Computed values

[harmonic transition-state theory on r2SCAN+rVV10//rev-vdW-DF2] the reaction NH3* → NH2* + H* on Ru(0001) precovered with 7.9 O per nm², 1.02 nm² cell (remark: the same calculation in rev-vdW-DF2 missed its lab check on clean surfaces' barriers): log10 kf(200 °C) in s⁻¹ = -4.4, log10 kf(300 °C) in s⁻¹ = -1.2, log10 kf(400 °C) in s⁻¹ = 1.0, log10(k_rev/s⁻¹) at 300 °C, per site at unit coverages = 4.9, base-10 logarithm of the reaction probability per incident gas molecule at 300 °C, if not blocked by the layer = -4.3
[B2GP-PLYP-D3(BJ)//ωB97X-D3(BJ)] gaseous GaMeF, name: fluoro(methyl)gallium (remark: not checked against measurements): first vertical ionization energy = 8.34 eV, ionization energy (adiabatic) = 7.25 eV, vertical electron affinity = 1.23 eV, electron affinity E(optimized neutral) − E(optimized anion) = 1.59 eV, VDE of the anion = 1.82 eV
[r2SCAN] InGaZnO4 in a low-density amorphous state at 4.75 g/cm³, Ga atom (neighbours O at 1.88, 1.90 and 1.92 Å; nearest metal Ga at 2.81 Å; 1.78 Å from the defect) with the most spin in its sphere at an O vacancy holding two H (charge +1; as H2; the missing O was bonded to 1 Ga and 2 Zn; nearest metals Ga at 1.8 Å, Zn at 2.6 Å, Zn at 2.8 Å, In at 3.1 Å and Ga at 3.7 Å) (remark: a learned potential made the glass; the structure isn't a minimum in HSE06; this form is never the stable one in HSE06): site-projected s spin magnetisation (PAW sphere) = 0.152 electrons, on-site p spin magnetisation within the PAW radius = 0.118 electrons, atomic d spin population ρd within the PAW radius = 0.005 electrons
[r2SCAN-D4//ωB97X-D3(BJ)] gas-phase abstraction Co(tmeda)Cl2 + CH3 → Co(CH3N(CH3)CH2CHN(CH3)CH3)Cl2 + CH4, tmeda: tetramethylethylenediamine (remark: the same calculation in ωB97M-V missed its lab check on activation energies; spin-contaminated): 298 K activation enthalpy for the triplet channel measured from the separated-reactant asymptote = 21.2 kJ/mol